{"compound": "fluorinated wurtzite ZnO(10-10), with 11.9 F per nm²", "system": "surface Zn atom (bonded to 3 F and O, and to O of the adsorbate; 1.3 Å below the adsorbate-free surface's top heavy atom) beside reacted hexafluoroacetylacetone (enol) (split into C5HF6O2 (on Zn) and H (on O)), coverage 0.75 per nm²", "method": "r2SCAN on r2SCAN+rVV10 geometries", "remark": "the surface is metastable, as it has a lower form; other products may be lower", "ground-state partial charge on Zn from Bader analysis [e]": 1.46, "QTAIM charge of Zn in the presence of the core hole, including the hole's charge [e]": 2.07}